{"compound": "OH-terminated m-HfO2(-111) (terminal OH: 2.3 nm⁻², bridging OH: 2.3 nm⁻²)", "system": "surface Hf atom (bonded to 6 O, and to Cl of the adsorbate; 2.0 Å below the adsorbate-free surface's top heavy atom; one of 3 alike) beside the adsorbed product of the step O-H* + WCl5 → O-WCl4* + HCl, coverage 0.76 per nm²", "method": "PBEsol ΔSCF on r2SCAN+rVV10 geometries", "remark": "its lab check passed, but had no case like this; its calibration, in a metal, may not carry over; the product may have lower forms; less sure for a transition metal in a compound", "Hf 4f7/2 BE (vs. E_vac of the adsorbate-free surface, one-point calibration to experiment) [eV]": 21.09}